1. hexagonal TaNb3Zn12 (#187): r2SCAN+D3(BJ)-ATM+SOC (remark: doubtful: it includes the strain energy of another functional's geometry) E_mix (ref. TaZn3 and NbZn3, both P-6m2) 1.367 meV atom⁻¹